Within r2SCAN shifted to the HSE06 gap, Li4BiCuO6 [No. 5] is found to have a lowest photon energy with direct absorption coefficient α_dir ≥ 1 μm⁻¹ of 2.97 eV, a calculated absorption onset relative to the band gap of 0.05 eV, a lowest photon energy with direct absorption coefficient α_dir ≥ 10 μm⁻¹ of 3.10 eV, a direct absorption coefficient at 589 nm of 0.00 per μm and a maximum theoretical PV efficiency for a 0.5-micrometer-thick absorber (direct absorption only) of 4.6 %. MnVSb2O8 [No. 65] was studied in r2SCAN+U, where its magnitude of ms(Mn) with SOC equals 3.39 μ_B and its magnitude of ms(V) with SOC equals 1.52 μ_B. C5H4Br2CuN [No. 14] was studied in r2SCAN+rVV10, where its energy above the ground-state hull equals 288 meV/atom, its cohesive energy (E_coh) equals 4.64 eV per atom and its ρ_calc equals 2.93 g/cm^3. CsAgGeF6 [No. 149] was studied in r2SCAN shifted to the HSE06 gap, where its lowest photon energy with direct absorption coefficient α_dir ≥ 1 μm⁻¹ equals 7.54 eV, its calculated absorption onset relative to the band gap equals 2.46 eV, its lowest photon energy with direct absorption coefficient α_dir ≥ 10 μm⁻¹ equals 8.43 eV, its direct absorption coefficient at 589 nm equals 0.00 per μm and its maximum theoretical PV efficiency for a 0.5-micrometer-thick absorber (direct absorption only) equals 0.0 %. Na2GaCrF8 [No. 65] was studied in r2SCAN+U, where its paramagnetic Curie–Weiss temperature equals -0.076 K. Within r2SCAN, ScCuAu4Zn2 [No. 166] is found to have an unscreened Drude plasma frequency ħω_p of 5.76 eV, a minimum unscreened plasma energy over polarizations of 4.35 eV, a lowest plasmon energy ħω_pl of 11.53 eV, a Q_LSP (−ε′/ε″) at 633 nm of 0.71, an opaque-surface solar absorptance α_sol of 30 % and a visible transmittance T_vis at a film thickness of 10 nm of 29 %. MoCrIr6 [No. 123] was studied in r2SCAN, where its nearest-neighbour Cr–Ir distance equals 2.71 angstrom, its Ir–Ir nearest-neighbor distance equals 2.71 angstrom and its nearest-neighbour Mo–Ir distance equals 2.71 angstrom. C15H6F4INO [No. 4] was studied in r2SCAN+rVV10, where its mean Bader atomic volume of carbon equals 9.3 Å^3, its mean Bader atomic volume of hydrogen equals 6.5 Å^3, its mean Bader atomic volume of oxygen equals 12.9 Å^3, its mean Bader atomic volume of nitrogen equals 16.3 Å^3, its mean Bader atomic volume of iodine equals 43.6 Å^3 and its mean Bader atomic volume of fluorine equals 15.5 Å^3. Na5NpTe4 [No. 71] was studied in r2SCAN+rVV10, where its energy above the ground-state hull equals 67 meV/atom, its cohesive energy (E_coh) equals 3.19 eV per atom, its ρ_calc equals 4.22 g/cm^3 and its SOC-corrected formation energy equals -1.102 eV per atom. Ti4C3 [No. 12] was studied in r2SCAN (remark: metallic, and in good metals electrons carry most of the heat), where its Wiedemann–Franz estimate of κe at room temperature equals 25 W m-1 K-1, its Pugh ratio (K/G) equals 1.52, its vl equals 9.02 km/s, its vt equals 5.34 km/s, its vm equals 5.92 km/s, its ΘD equals 780 K and its minimum lattice contribution to the thermal conductivity equals 2.1 W m-1 K-1. Within r2SCAN, La3RuN [No. 62] is found to have a ⟨q_Bader⟩(La) of 1.26 e, a ⟨q_Bader⟩(Ru) of -2.00 e and a ⟨q_Bader⟩(N) of -1.79 e. Within r2SCAN, Na5Nd4Si4O16F [No. 82] is found to have a cell volume per atom of 13.0 Å³/atom.